First-principles data

According to r2SCAN, Mg$_5$CuO$_6$ (#65) (at 5 GPa) has a density of states within about 0.4 eV of the Fermi level of 0.097 states/eV per atom, a spin polarisation near the Fermi level of -71.04 % and a largest spin moment on one atom of 0.613 μB.
At the PBE level, VW$_3$S$_4$Se$_4$ (#156) (on the lattice of TaW3S4Se4) shows a density of states within about 0.4 eV of the Fermi level of 0.158 states/eV per atom, a spin polarisation near the Fermi level of -21.60 % and a largest spin moment on one atom of 0.692 μB.
At the MS2 level, Pt4S3Se5 (P3m1) (+4.5% shear strain between [0001] and [1-100]) shows a density of states within about 0.4 eV of the Fermi level of 0.161 states/eV per atom.
According to LDA, RuCo$_2$NiSi$_8$ (#8) (at 12 GPa) has a density of states within about 0.4 eV of the Fermi level of 0.323 states/eV per atom.
According to LAK, CdCu$_3$S$_4$ (#156) has a density of states within about 0.4 eV of the Fermi level of 0.671 states/eV per atom.
According to PBE, Hf2NbSiO8 (P-4m2) (at 1.5 GPa) (remark: doubtful) has a density of states within about 0.4 eV of the Fermi level of 0.223 states/eV per atom.
According to r2SCAN, CSi$_3$ (#11) has a density of states within about 0.4 eV of the Fermi level of 0.151 states/eV per atom.
According to PBEsol, ordered W$_{0.5}$Mo$_{0.5}$Zn$_6$ (#166) (remark: doubtful) has a density of states within about 0.4 eV of the Fermi level of 0.376 states/eV per atom.
According to AM05, MnFe$_2$Co$_4$Ni$_5$ (#47) (at 4 GPa) has a density of states within about 0.4 eV of the Fermi level of 1.073 states/eV per atom, a spin polarisation near the Fermi level of -14.24 % and a largest spin moment on one atom of 2.656 μB.
According to TPSS, Pb$_3$HfNb$_2$O$_9$ (#65) (+2% biaxial strain in the (100) plane) has a density of states within about 0.4 eV of the Fermi level of 0.301 states/eV per atom.
At the PBEsol level, YCo3AlSi (P63/mmc) (remark: doubtful) shows a density of states within about 0.4 eV of the Fermi level of 0.815 states/eV per atom.
According to PBEsol, NaLiMn4S8 (F-43m) (at 15 GPa) has a density of states within about 0.4 eV of the Fermi level of 0.427 states/eV per atom, a spin polarisation near the Fermi level of -82.90 % and a largest spin moment on one atom of 2.371 μB.
According to r2SCAN, Hf$_2$VC$_3$ (#11) has a density of states within about 0.4 eV of the Fermi level of 0.309 states/eV per atom and an energy relative to the P2/m order of -32.59 meV/atom.
According to PBE+D4, Bi$_7$AsSe$_4$ (#156) (+4.5% shear strain between [1-100] and [0001]) has a density of states within about 0.4 eV of the Fermi level of 0.374 states/eV per atom.
According to PBE, Hg (#139) has a density of states within about 0.4 eV of the Fermi level of 0.199 states/eV per atom and an energy relative to the P6/mmm structure of -1.65 meV/atom.
According to LDA, VSn$_2$ (#70) (+0.8% uniaxial strain along [010]) has a density of states within about 0.4 eV of the Fermi level of 0.693 states/eV per atom.
According to TPSS, TaVN$_2$ (#174) (+1.5% uniaxial strain along [0001]) (remark: doubtful) has a density of states within about 0.4 eV of the Fermi level of 0.252 states/eV per atom.
According to PBEsol, ZrNbN$_2$ (#123) has a density of states within about 0.4 eV of the Fermi level of 0.407 states/eV per atom.
According to PBEsol, BaMoP$_2$O$_8$ (#12) (+1.6% biaxial strain in the (001) plane, other dimensions held) (remark: doubtful) has a density of states within about 0.4 eV of the Fermi level of 0.238 states/eV per atom and a spin polarisation near the Fermi level of 99.06 %.
At the r2SCAN level, Ti$_3$CN$_2$ (#15) shows a density of states within about 0.4 eV of the Fermi level of 0.330 states/eV per atom.
According to PBEsol, Ta2W3VC6 (Cm) (-2% biaxial strain in the (010) plane) has a density of states within about 0.4 eV of the Fermi level of 0.516 states/eV per atom, an energy relative to the unstrained cell of 22.03 meV/atom and a mean in-plane stress, positive in tension of -16.48 GPa.
At the LAK level, Ta$_3$AlC$_2$ MAX phase shows a density of states within about 0.4 eV of the Fermi level of 0.166 states/eV per atom.
According to PBE, NbMoV2O8 (Pmmm) (-0.8% biaxial strain in the (001) plane) has a density of states within about 0.4 eV of the Fermi level of 0.514 states/eV per atom, a spin polarisation near the Fermi level of 58.71 %, a largest spin moment on one atom of 1.241 μB, an energy relative to the unstrained cell of 2.436 meV/atom and a mean in-plane stress, positive in tension of -4.217 GPa.
At the optB88-vdW level, Nb$_3$MoSi$_8$ (#10) (on the lattice of W3MoSi8) shows a density of states within about 0.4 eV of the Fermi level of 0.302 states/eV per atom.
At the PBEsol level, FeNiB$_2$ (#14) shows a density of states within about 0.4 eV of the Fermi level of 0.497 states/eV per atom, a spin polarisation near the Fermi level of -11.87 %, a largest spin moment on one atom of 0.213 μB and an energy relative to the Pmn21 order of 1.769 meV/atom.
At the PBEsol level, TiNi15Al4 (P4/mmm) (+1.5% biaxial strain in the (110) plane) (remark: doubtful) shows a density of states within about 0.4 eV of the Fermi level of 0.808 states/eV per atom.
At the PBE level, orthorhombic MnNiGe (Pnma) (+3.6% uniaxial strain along [010], other dimensions held) shows a density of states within about 0.4 eV of the Fermi level of 0.544 states/eV per atom, a spin polarisation near the Fermi level of -27.45 %, a largest spin moment on one atom of 3.090 μB and an energy relative to the unstrained cell of 9.310 meV/atom.
At the PBEsol level, Ni7Al2Si2 (P-6m2) shows a density of states within about 0.4 eV of the Fermi level of 0.489 states/eV per atom.
At the PBE level, Zr$_2$CN (#47) shows a density of states within about 0.4 eV of the Fermi level of 0.264 states/eV per atom and an energy relative to the C2/m order of -0.085 meV/atom.
According to TPSS, SrCaNi5Zn5 (Cmm2) (+3% uniaxial strain along [100]) has a density of states within about 0.4 eV of the Fermi level of 0.549 states/eV per atom, an energy relative to the unstrained cell of 2.307 meV/atom and a uniaxial stress, positive in tension of 3.165 GPa.
At the LDA level, Nb2W2SSe7 (Pm) shows a density of states within about 0.4 eV of the Fermi level of 0.451 states/eV per atom.
According to r2SCAN, Ru2Co2NiSi10 (R3m) (+3% biaxial strain in the (0001) plane, other dimensions held) has a density of states within about 0.4 eV of the Fermi level of 0.364 states/eV per atom, an energy relative to the unstrained cell of 29.40 meV/atom and a mean in-plane stress, positive in tension of 10.84 GPa.